Calculated properties

compound & system & method & remark & result \\
\hline
a-Si3N4 with an areal density of 4.3 per nm² for NH2 and 4.3 per nm² for NH & reaction N-H* + HfCp(NMe2)3 → N-Hf(C5H5)(NMe2)2* + HNMe2 (HfCp(NMe2)3 = (cyclopentadienyl)tris(dimethylamido)hafnium) at a full inhibitor layer of CF3COOH (bound by CF3COOH + NH2* → C2O2F3* + NH3; 3.4 per nm²), less one molecule per cell,, 1.16 nm² of surface per supercell & r2SCAN+rVV10 & not checked against measurements; an unconfirmed saddle; its edge-sharing tetrahedra may be unusually reactive; one patch of a glass that a learned potential made; the slab has a lower form & transition-state energy (relative to the separated reactants) 0.43 eV; activation barrier (from the adsorbed state) 1.46 eV; shift of the transition-state energy by the inhibitor (inhibited less uninhibited surface, each at its best site) 0.91 eV \\
clean Mo(110) & reaction [C5H7O2]* + Mo(MeCp)(CO)2(NO) → [C5H7O2]Mo(MeCp)(CO)(NO)* + CO (Mo(MeCp)(CO)2(NO) = dicarbonyl(methylcyclopentadienyl)(nitrosyl)molybdenum) at a full inhibitor layer of acetylacetone (enol) (bound by Hacac → C5H7O2* + ½ H2; 3.3 per nm²), 1.54 nm² of surface per supercell & optB88-vdW//r2SCAN+rVV10 & not checked against measurements; an unconfirmed saddle & transition-state energy (relative to the separated reactants) 1.85 eV; activation barrier (from the adsorbed state) 2.63 eV \\